DFT results

compound & space group & case & method & remark & E$_b$ of interstitial B to the vacancy (no ZPE, E$_b$ > 0 for attraction) [eV] & binding energy E$_b$ between the vacancy and the B interstitial (zero-point vibrations included, positive if binding is favourable) [eV] \\
\hline
Ti2CN & I41/amd & B trapped at a vacancy of N, B next to 6 Ti, one C atom moved from its own site to a site of N & r2SCAN & not checked against measurements & 3.80 & 3.83 \\
V$_2$AlC & No. 194 & one B atom captured by the C monovacancy, B next to 6 V & r2SCAN & not checked against measurements & 3.72 & 3.68 \\